Calculated properties

1. LaPt₂Au [P4/mmm]: GGA-PBEsol compression modulus 150 GPa
2. MoSi₃C₄ [P3m1]: GGA-PBEsol density of electronic states g(E) within roughly 0.2 eV on either side of the Fermi level 0.171 states/eV per atom, polycrystalline shear modulus in the Voigt-Reuss-Hill approximation 142.4 GPa, modulus of elasticity (Hill average) 352.7 GPa, second-order elastic constant C11 444.0 GPa, second-order elastic constant C12 135.8 GPa, second-order elastic constant C13 87.99 GPa
3. TaPtCuZn [F-43m]: r²SCAN lattice parameter a 6.166 angstrom, ρ_calc 14.31 g/cm^3, average nearest-neighbour interatomic distance 2.670 angstrom
4. RbAgH₂I₄ [I222]: HSE min. optical phonon freq. at Γ (imag. as negative) -40.70 cm^-1
5. Cu5In [C2/m], +1.5% biaxial strain in the (001) plane: r²SCAN longest Cu–neighbour distance in the first coordination sphere 2.965 angstrom, out-of-plane strain ε⊥ for the (001) orientation -1.246 %
6. BaCaB₂O₅ [C2]: r²SCAN E_form -3.0 eV per atom
7. LiCa₂AgBr₆ [R3], at the lattice parameters of LiCa₂AgCl₆: r²SCAN+D4 calculated electronic band gap 4.3 eV
8. HgSb₂Se₂Cl₂ [C2/m]: PET-OMAD-S+D3(BJ) (machine-learned potential) E_form -0.4 eV per atom
9. PtAu₄ [I4/m]: LDA (remark: without LO-TO splitting) ω_max(Γ) 166 cm^-1
10. Sc₄CS₃ [I4/mmm]: WC density of electronic states g(E) within roughly 0.2 eV on either side of the Fermi level 0.370 states/eV per atom
11. In₇P₅As₂ [R3m]: HSE (remark: doubtful: it includes the strain energy of another functional's geometry) E_form -0.3 eV per atom
12. MgZn₃S₂Se₂ [Amm2]: DD-PBE0 calculated electronic band gap 3.1 eV
13. Nb₆C₂ON₃ [Cm]: MACE-MPA-0 (machine-learned potential) (remark: doubtful: it relaxed to a cell whose proportions differ from the given one's by over 8%) average volume per atom 12 Å^3/atom
14. BaZn2Bi2 [Fmmm]: r²SCAN+SOC calculated electronic band gap 0.0 eV
15. ZrTe2 [P21/m]: PET-OMAD-S (machine-learned potential) average volume per atom 28 Å^3/atom
16. AuInSTe [I212121]: r²SCAN+SOC average volume per atom 28 Å^3/atom
17. MgAg₂GeO₄ [I-4]: r²SCAN average volume per atom 14 Å^3/atom
18. CdZrPbO5 [P-1]: r²SCAN conduction-band effective mass 0.35 m_e
19. Sr₆SeTe₅ [C2/m]: HSE calculated minimum direct band gap 3.092 eV, hole effective mass (harmonic mean over directions) 0.373 m_e
20. La₂Rh₂Sb [Immm]: PET-OMat-S (machine-learned potential) compression modulus 88 GPa
21. Hf2SnS3Se3 [P3m1], +3% biaxial strain in the (0001) plane: BEEF-vdW calculated electronic band gap 0.4 eV
22. AsTe3 [Pmmm], on the lattice of SbTe3: r²SCAN (remark: doubtful) density of electronic states g(E) within roughly 0.2 eV on either side of the Fermi level 0.569 states/eV per atom, ⟨vF⟩ 12.06 10⁵ m/s
23. Na₂ZnSnTe₄ [I-4]: GGA-PBEsol second-order elastic constant C13 18.98 GPa, second-order elastic constant C33 16.00 GPa, second-order elastic constant C44 9.33 GPa, Poisson's ratio (Voigt–Reuss–Hill average) 0.390, longitudinal acoustic velocity (polycrystalline average) 2.402 km s⁻¹, transverse sound velocity vt of the polycrystalline aggregate 1.020 km s⁻¹
24. Ca₆ZrS₈ [Fm-3m]: HSE min. optical phonon freq. at Γ (imag. as negative) 106.3 cm^-1